DFT results

| Formula | Symmetry | System | Theory | Remark | Result |
|---|---|---|---|---|---|
| rhombohedral SrCdSbBr | R-3m | neutral point defect Cdᵢ, 32-atom cell | r²SCAN+D3(BJ) | doubtful: the result may have an error that comes from the set-up or the analysis | largest displacement magnitude among host-lattice atoms 2.824 angstrom |
| Rb8K4AsP3 | Imm2 | - | SG4 | - | formation energy per atom -0.15 eV atom⁻¹ |
| tetragonal Zr₅Ru | P4/mmm | - | PBEsol | - | average DOS within approximately ±0.4 eV of the Fermi level 1.105 states/eV per atom |
| AgZn4 | I4/mmm | - | HSE06 | - | average DOS within approximately ±0.2 eV of the Fermi level 0.231 states/eV per atom |
| MnFeAl | P4/nmm | (100) surface, 7.0 Å film | PBEsol | - | magnetic moment per atom 1.19 Bohr magnetons per atom |
| MgScAu2 | Fm-3m | (110) surface, 7.0 Å film | HSE12s | doubtful: it includes the strain energy of another functional's geometry | surface energy 1.10 J/m2 |
| orthorhombic Al₂BAs₃ | Imm2 | neutral point defect V_B, 30-atom cell | r2SCAN | - | mean outward NN displacement Δr around the defect 0.059 angstrom; largest displacement magnitude among host-lattice atoms 0.236 angstrom |
| monoclinic calcium selenite (CaSeO₃) | P2₁/c | - | HSE06 | - | computed largest gap near EF 5.905 eV; computed gap between the highest occupied and lowest unoccupied levels 5.905 eV |
| inverse Heusler Mn₂CoGe | - | neutral point defect Mn_Ge, 32-atom cell, from the pure elements | AM05 | doubtful: it includes the strain energy of another functional's geometry | ΔEf 0.95 eV |
| triclinic Sc₅Ir₃ | P-1 | - | r2SCAN | - | average DOS within approximately ±0.4 eV of the Fermi level 0.670 states/eV per atom |
| cubic Ti₆Sn₂O(111) surface | Fm-3m | 19.1 Å film | HSE06 | - | average DOS within approximately ±0.2 eV of the Fermi level 0.771 states/eV per atom |
| Rh2MoO6 | P42/mnm | (001) surface, 4.5 Å film | HISS | doubtful | computed direct gap Eg,dir 2.313 eV |